Simulation summary

At the r2SCAN with semicore states level, a Zn atom (bonded to 4 O at 1.92 to 2.04 Å) in amorphous InGaZnO4 (cooled at 270 K/ps) (defect-free, quenched sample 6) (remark: such values missed their lab check; a learned potential made the glass) shows a ⁶⁷Zn quadrupolar coupling constant C_Q of 30.4 MHz.